Ba2B4Se13 [P21/c]; DFT (r2SCAN); ⟨q_Bader⟩(Ba) 1.51 e; ⟨q_Bader⟩(B) 0.84 e; ⟨q_Bader⟩(Se) -0.49 e
RbGeIBr2 [P2_1/m]; r2SCAN+rVV10; Vzz at the Br nucleus 31.4 ×10²¹ V/m²; EFG asymmetry (Br) 0.09; Br quadrupolar coupling constant CQ (absolute value) 235 MHz; Br NQR frequency ν_NQR (highest line) 117 MHz